DFT results

Formula	Space group	System	Theory	Remark	Result
the reactant complex of the gas-phase oxidative addition NbCp(CO)3 + NH3 → NbH(NH2)Cp(CO)3	-	singlet	PW6B95-D3(BJ)//ωB97X-D3(BJ)	not checked against measurements	H − H(separated reactants) at 298 K -114.7 kJ mol⁻¹
beta-Si3N4	P63/m	La on Si's site	r2SCAN meta-GGA	-	d_min(La–N), q = 0 2.28 Å; off-centre displacement of the La atom at charge 0 2.21 Å; d_min(La–N), q = -1 2.27 Å; off-centre displacement of the La atom at charge -1 2.19 Å